Calculated properties

compound  space group  system  theory  remark  result
tetragonal MgHgZn2Se4  I-42m  oxygen at an interstitial site  r2SCAN+rVV10, against HSE06's band edges  -  E_C − E_D 1.90 eV; acceptor ionization energy 1.62 eV; deepest defect energy level (above the VBM or below the CBM, whichever is closer) 0.36 eV
hexagonal GST147  P-3m1  magnesium at an interstitial site  a hydrogen-like model (on r2SCAN+rVV10's band mass)  a hydrogen-like estimate  E_C − E_D 0.00 eV; deepest defect energy level (above the VBM or below the CBM, whichever is closer) 0.00 eV
BeCdGe2As4  I-4  interstitial As  r2SCAN, against HSE06's band edges  -  E_C − E_D 0.17 eV; acceptor ionization energy 0.85 eV; deepest defect energy level (above the VBM or below the CBM, whichever is closer) 0.17 eV
Ag3InGa2Se6  I-4  Cr on Ag's site  r2SCAN+rVV10, against HSE06's band edges  -  E_C − E_D 0.24 eV; deepest defect energy level (above the VBM or below the CBM, whichever is closer) 0.24 eV
rhombohedral Sr2Zr7O16  R-3  iron at an interstitial site  r2SCAN, against HSE06's band edges  -  E_C − E_D 1.57 eV; acceptor ionization energy 4.86 eV; deepest defect energy level (above the VBM or below the CBM, whichever is closer) 2.42 eV
monoclinic hafnium dioxide  -  titanium dopant on a hafnium site  r2SCAN, against HSE06's band edges  -  E_C − E_D 5.20 eV; acceptor ionization energy 3.93 eV; deepest defect energy level (above the VBM or below the CBM, whichever is closer) 1.76 eV; defect emission peak energy 3.04 eV; classical capture barrier 2.57 eV
2H-SiC  P63mc  Cr on Si's site  r2SCAN, against HSE06's band edges  -  E_C − E_D 2.74 eV; acceptor ionization energy 2.63 eV; deepest defect energy level (above the VBM or below the CBM, whichever is closer) 0.53 eV
BiNbO4  Pnna  interstitial C  r2SCAN, against HSE06's band edges  -  E_C − E_D 1.11 eV; acceptor ionization energy 3.24 eV
rhombohedral N3S3F3 (thiazyl fluoride trimer)  R-3  antimony dopant on a sulfur site  r2SCAN+rVV10, against HSE06's band edges  -  E_C − E_D 2.89 eV; deepest defect energy level (above the VBM or below the CBM, whichever is closer) 2.58 eV; defect emission peak energy 2.24 eV; classical capture barrier 1.26 eV
α-Al2O3  R-3c  Fe on Al's site  r2SCAN, against HSE06's band edges  -  E_C − E_D 6.21 eV; acceptor ionization energy 4.58 eV; deepest defect energy level (above the VBM or below the CBM, whichever is closer) 3.52 eV; defect emission peak energy 3.48 eV; classical capture barrier 2.76 eV
kawazulite (Bi2Te2Se)  -  chlorine at an interstitial site  r2SCAN+rVV10, against HSE06's band edges  -  E_C − E_D 0.22 eV; acceptor ionization energy 0.49 eV; deepest defect energy level (above the VBM or below the CBM, whichever is closer) 0.22 eV
tetragonal MgHgSi2P4  I-4  carbon at an interstitial site  r2SCAN, against HSE06's band edges  -  E_C − E_D 1.31 eV; acceptor ionization energy 1.61 eV; deepest defect energy level (above the VBM or below the CBM, whichever is closer) 0.89 eV